First-principles data

- NiAs-type BeTe: r2SCAN, for the best-conducting or the mean polarisation (remark: above a zero of ε1 at 0.69 eV that is too damped to count) energy of the lowest plasmon for the best-conducting or the mean polarisation 17.95 eV
- Li₄ZrGa₆Al₉ [R-3m]: r2SCAN, for the best-conducting or the mean polarisation energy of the lowest plasmon for the best-conducting or the mean polarisation 14.82 eV